Calculated properties

Calculations on a C atom (in C5H13OSi; bonded to H, O and 2 C) of the adsorbed product of the step O-SiMe2(NMe2)* + iPrOH → O-SiMe2(OiPr)* + HNMe2 (earlier: SiMe2(NMe2)2 binds at O-H and loses NMe2 as HNMe2) on (101) face of alpha-cristobalite SiO2 carrying 4.9 hydroxyls per square nanometre as single silanols (surface coverage 0.61 nm⁻²) with PBEsol ΔSCF on r2SCAN+rVV10 geometries (remark: not checked against measurements; the product may have lower forms) yield a core-level C 1s binding-energy shift (relative to C bonded to H, O and 2 C in gaseous iPrOH) of 0.30 eV.